DFT results

Compound, Symmetry, Case, Functional, Remark, Result
Hf3VMoC5, No. 8, -, DFT-PBEsol, -, density of electronic states g(E) within roughly 0.2 eV on either side of the Fermi level 0.317 states/eV per atom
Hf2Pt3Ni3, Pmmm, -, DFT-PBEsol, -, density of electronic states g(E) within roughly 0.2 eV on either side of the Fermi level 0.216 states/eV per atom
Pd3Sn, No. 225, cell parameters taken from Cu3Sn, DFT-HSE06, -, density of electronic states g(E) within roughly 0.2 eV on either side of the Fermi level 0.285 states/eV per atom; mean Fermi velocity ⟨v_F⟩ 11.96 10⁵ m/s
VRh8, No. 139, at p = 6 GPa, HISS, "doubtful: the average over energy may be far from the value at the Fermi level itself, and can even change the other way", density of electronic states g(E) within roughly 0.2 eV on either side of the Fermi level 0.615 states/eV per atom
Hf2Ir2Co2GaAl, P-4m2, -0.8% biaxial strain in the (001) plane, DFT-PBEsol, -, density of electronic states g(E) within roughly 0.2 eV on either side of the Fermi level 0.412 states/eV per atom; spin polarization P close to the Fermi level 36.04 %; largest on-site spin moment 0.878 μ_B; elastic strain energy 1.347 meV/atom; average in-plane stress (tensile positive) -1.721 GPa
RuPd5, No. 12, [100] axis strained uniaxially by +1.6%, SCAN, -, density of electronic states g(E) within roughly 0.2 eV on either side of the Fermi level 1.529 states/eV per atom
SrNiS2O, No. 63, -, AM05, -, density of electronic states g(E) within roughly 0.2 eV on either side of the Fermi level 0.587 states/eV per atom
PuRh3, No. 221, "(110) biaxial strain, ε_∥ = +3%, ε_⊥ = 0", rVV10, -, density of electronic states g(E) within roughly 0.2 eV on either side of the Fermi level 4.266 states/eV per atom; mean Fermi velocity ⟨v_F⟩ 1.037 10⁵ m/s; elastic strain energy 36.40 meV/atom; average in-plane stress (tensile positive) 11.07 GPa
Y3PdNiCuSi3, No. 174, +1.2% biaxial strain parallel to (0001), DFT-PBEsol, -, density of electronic states g(E) within roughly 0.2 eV on either side of the Fermi level 0.322 states/eV per atom; elastic strain energy 2.252 meV/atom; average in-plane stress (tensile positive) 1.808 GPa
CrFeNi6, No. 123, -, DFT (LDA), -, density of electronic states g(E) within roughly 0.2 eV on either side of the Fermi level 1.027 states/eV per atom; spin polarization P close to the Fermi level 19.64 %; largest on-site spin moment 2.825 μ_B
Pd2AgSn, No. 123, -, r2SCAN+SOC, -, density of electronic states g(E) within roughly 0.2 eV on either side of the Fermi level 0.580 states/eV per atom
B2 MgLa, Pm-3m, -, WC, -, density of electronic states g(E) within roughly 0.2 eV on either side of the Fermi level 1.062 states/eV per atom; mean Fermi velocity ⟨v_F⟩ 3.403 10⁵ m/s
MnCr2GeSe6, No. 146, -, DFT-r2SCAN, -, density of electronic states g(E) within roughly 0.2 eV on either side of the Fermi level 0.388 states/eV per atom; spin polarization P close to the Fermi level 37.39 %; largest on-site spin moment 4.015 μ_B
Lu6In2O, No. 225, -, AM05, -, density of electronic states g(E) within roughly 0.2 eV on either side of the Fermi level 0.869 states/eV per atom
uranium trisilicide (USi3), No. 221, +0.5% biaxial strain parallel to (001), DFT-PBEsol, -, density of electronic states g(E) within roughly 0.2 eV on either side of the Fermi level 0.779 states/eV per atom; mean Fermi velocity ⟨v_F⟩ 4.345 10⁵ m/s; elastic strain energy 0.733 meV/atom; average in-plane stress (tensile positive) 1.446 GPa
Sc2Rh4ZnPb, No. 166, -, DFT-r2SCAN, -, density of electronic states g(E) within roughly 0.2 eV on either side of the Fermi level 0.214 states/eV per atom; isotropic shear modulus μ (Hill approximation) 73.15 GPa; Young's modulus E in the Hill approximation 191.0 GPa; C11 269.9 GPa; C12 116.5 GPa; C13 108.7 GPa